DFT results

With HSE06, we obtain for HfNbW2C4 in Cmmm (on the lattice of HfNbTi2C4) an electronic DOS in a window of about ±0.2 eV centered on the Fermi energy of 0.320 states/eV per atom. With r2SCAN, we obtain for Y3Ir2Zn in P4/mmm (remark: doubtful) an electronic DOS in a window of about ±0.2 eV centered on the Fermi energy of 0.524 states/eV per atom. With r2SCAN, we obtain for NbNi3 in Pm-3n an electronic DOS in a window of about ±0.2 eV centered on the Fermi energy of 0.905 states/eV per atom. Calculations on CaCu4In in F-43m (-0.75% uniaxial strain along [001]) with r2SCAN yield an electronic DOS in a window of about ±0.2 eV centered on the Fermi energy of 0.452 states/eV per atom, a total energy per atom referenced to zero strain of 0.286 meV atom⁻¹ and a tension-positive uniaxial stress of -0.748 GPa.